Computed values

GdRu2B2 in Fddd by r2SCAN meta-GGA => cell volume per atom 14.4 Å3/atom
orthorhombic NaBeP in Pnma, orthorhombic by LAK => cell volume per atom 14.6 Å3/atom
tetragonal Sc2HfWOs2 in P4/mmm, tetragonal by r2SCAN meta-GGA => cell volume per atom 17.6 Å3/atom
KNaCdTe2 in C2/m by DFT (PBE) => cell volume per atom 36.3 Å3/atom
monoclinic GdTa4Os5 in P2/m, monoclinic by r2SCAN meta-GGA => cell volume per atom 16.8 Å3/atom
monoclinic Sr6Lu17AgO32 in Pm, monoclinic by PBE0 => cell volume per atom 13.8 Å3/atom
orthorhombic MnBrCl in Pmn2_1, orthorhombic by r2SCAN+U+rVV10 => cell volume per atom 24.1 Å3/atom
monoclinic Pd3SeS3Cl2 in Cm, monoclinic by r2SCAN meta-GGA => cell volume per atom 22.1 Å3/atom